Simulation summary

compound & symmetry & case & method & remark & result \\
\hline
low quartz (SiO₂) & - & vacant O site paired with B at the Si position, charge 0, C1 symmetry, local vibrational mode: the highest of 4, mainly a stretch of O-B & r²SCAN & - & share of the mode's kinetic energy (on the defect's B) 0.53; share of the mode's kinetic energy (on an O 1.36 Å from the defect's B) 0.31; share of the mode's kinetic energy (on an O 1.37 Å from the defect's B, the higher in share of 2 such) 0.04; share of the mode's kinetic energy (on an O 1.37 Å from the defect's B, the lower in share of 2 such) 0.02; angle of the motion from the c axis (for the defect's B) 44 degrees \\
dissociative electron capture by gaseous BCl(NH₃) to give B(NH₃) + Cl⁻ & - & - & PBE0-D3(BJ)//ωB97X-D3(BJ) & not checked against measurements & thermochemical threshold energy at 0 K 1.36 eV \\
amorphous In-Ga-Zn-O (In:Ga:Zn = 2:1:1) & - & O atom (neighbours Ga at 1.88 Å (which has 4 O), Zn at 1.94 Å (4 O), Zn at 2.14 Å (4 O), Zn at 2.20 Å (4 O)), quenched structure 4, no defects, broadening of 1 eV, energy axis shifted so the ZnO peak matches experiment & r2SCAN with half a core hole & not checked against measurements; a learned potential made the glass & peak cross-section of the O K-edge absorption (1st of 5 peaks) 1.14 Mb; peak cross-section of the O K-edge absorption (2nd of 5 peaks) 1.03 Mb; peak cross-section of the O K-edge absorption (3rd of 5 peaks) 0.90 Mb; peak cross-section of the O K-edge absorption (4th of 5 peaks) 0.53 Mb; peak cross-section of the O K-edge absorption (5th of 5 peaks) 0.49 Mb \\
N interstitial inside the layer of free-standing monolayer 2H-WS₂ & - & - & rev-vdW-DF2 & the same atoms are lower as another defect; such values missed their lab check & transition level above valence band (+1/0) 0.01 eV; transition level below conduction band (+1/0) 1.86 eV; transition level relative to the vacuum level (+1/0) -5.92 eV; transition level above valence band (0/-1) 1.43 eV; transition level below conduction band (0/-1) 0.43 eV; transition level relative to the vacuum level (0/-1) -4.50 eV \\
low-density a-InGaZnO₄ model with ρ = 5.53 g·cm⁻³ & - & O atom (neighbours Ga at 1.83 Å (which has 4 O), Zn at 1.93 Å (4 O), Zn at 1.95 Å (4 O); H at 2.14 Å; 2.14 Å from the defect) at interstitial H (charge 0; as H on metal; nearest metals Zn at 1.8 Å, In at 2.4 Å, Zn at 2.5 Å, In at 2.9 Å and Ga at 3.2 Å) & HSE06 on r2SCAN geometries & a learned potential made the glass; this form is never the stable one in HSE06 & net s spin on the atom (in its PAW sphere) 0.010 electrons; net p spin on the atom (in its PAW sphere) 0.165 electrons \\
gas-phase electron-impact dissociative ionization Rh(CO)(NH₃) + e⁻ → CO⁺ + Rh(NH₃) + 2e⁻ & - & - & ωB97M-V//ωB97X-D3(BJ) & not checked against measurements & thermochemical threshold energy at 0 K 16.58 eV \\
TiN(111) capped by 1 ML O in the next-layer N positions, with one in three O bearing H & - & reaction O-H* + MoO2Cl2 → O-MoOCl2(OH)* at a full inhibitor layer of trimethoxy(propyl)silane (bound by Si(nPr)(OMe)3 + H* → SiC5H13O2* + CH4O; 1.8 per nm²), lateral cell area 1.62 nm², under 10 Pa of gas & transition-state theory on r2SCAN+rVV10 & not checked against measurements; from a constrained structure, not a true saddle; the adsorbed precursor is ionized, so this holds only at about one per cell; the product can fall back, so it assumes a further step that takes 1 s; with estimated vibrations & log10 of the net rate per site in s⁻¹, ignoring competing reactions (250 °C) -0.5; log10 of the net rate per site in s⁻¹, ignoring competing reactions (400 °C) -3.4; log10 of the net rate per site in s⁻¹, ignoring competing reactions (550 °C) -5.2 \\
gas-phase dissociative electron attachment e⁻ + C6H6 → Ph + H⁻ & - & parent molecule: benzene & CCSD(T)//ωB97X-D3(BJ) & not checked against measurements & thermochemical threshold energy at 0 K 4.08 eV \\
theta-TaN & - & Ga at the Ta position & GGA-PBEsol & not checked against measurements & lowest principal value of the elastic dipole (positive if it expands the crystal) -0.8 eV; middle principal value of the elastic dipole (positive if it expands the crystal) -0.8 eV; highest principal value of the elastic dipole (positive if it expands the crystal) 4.6 eV \\
Pd₅HgAs & P4/mmm & r²SCAN geometry & LAK + Boltzmann transport with a constant mean free path & the same calculation in r2SCAN missed its lab check & apparent carrier density from the size of the mean Hall coefficient at 295 K 2.99 ×10²² cm⁻³; Hall mobility at 295 K per nm of mean free path 1.50 cm²/(V s) \\
gas-phase ion-pair formation e⁻ + W(vinyl)F5 → W(vinyl)F4⁺ + F⁻ + e⁻ & - & - & B2GP-PLYP-D3(BJ)//ωB97X-D3(BJ) & not checked against measurements & thermochemical threshold energy at 0 K 9.02 eV \\
gaseous BF2(OH2) & - & name: aquadifluoroboron & binary-encounter-Bethe (BEB) theory on Hartree-Fock orbitals with an ωB97M-V threshold & not checked against measurements & peak total electron-impact ionization cross section 5.83 Å²; electron energy at the peak of the ionization cross section 104 eV \\
amorphous In-Ga-O with In:Ga = 3:1 & - & O atom (bonded to 1 In and 2 Ga; 3.05 Å from the defect) at an O vacancy (charge 0; the missing O was bonded to 2 In and 1 Ga; nearest metals Ga at 1.6 Å, In at 2.2 Å, In at 2.6 Å, Ga at 3.0 Å and In at 3.6 Å) & r²SCAN & not checked against measurements; a learned potential made the glass; with the core hole its sign may differ & initial-state O 1s binding-energy shift (relative to its element's mean in the defect-free film) 0.20 eV; initial-state O 1s binding-energy shift (relative to the same atom without the defect) -0.01 eV \\
amorphous Si₃N₄ with 4.3×10¹⁴ cm⁻² NH₂ and 4.3×10¹⁴ cm⁻² NH & - & reaction N-[C4H8O]* + HfCp(NMe2)3 → N-Hf(C5H5)(NMe2)2* + [C4H8O]NMe2* (HfCp(NMe2)3 = (cyclopentadienyl)tris(dimethylamido)hafnium) at a full inhibitor layer of butanal (bound by butanal → C4H8O*; 0.9 per nm²), lateral cell area 1.16 nm², under 10 Pa of gas & transition-state theory on HSE06-D3(BJ)//r2SCAN+rVV10 & not checked against measurements; a structure isn't fully relaxed; from a constrained structure, not a true saddle; its edge-sharing tetrahedra may be unusually reactive; one patch of a glass that a learned potential made; the slab has a lower form; with estimated vibrations & log10 of the rate constant of the reaction from the adsorbed state in s⁻¹ (250 °C) -46.0 \\
FeB-type TiSi & Pnma & - & HSE06 & not checked against measurements & ballistic conductance per area (across the (111) plane) 0.220 ×10¹⁵ S/m²; ballistic conductance per area (mean over all planes) 0.216 ×10¹⁵ S/m² \\
SiH4 adsorbed on fluorinated anatase TiO2(001), with 4.7 terminal F per nm² & - & non-dissociative adsorption, θ = 0.78 nm⁻² & r2SCAN+rVV10 & the real surface's reconstruction is left out & shortest nonbonded distance from adsorbate H to surface Ti 3.08 Å; largest change in Si-H bond length on adsorption 0.008 Å \\